DFT results

According to r2SCAN meta-GGA, a Bi(Si) center in 4H-SiC (substitutional site 2b, coordination number 4 with C ligands, mean bond length at the site 1.89 Å) (remark: this charge state isn't settled) has a distance between Bi and its nearest neighbor C in the 0 charge state of 2.21 Å and a magnitude of the Bi displacement from its lattice site for defect charge 0 of 0.05 Å.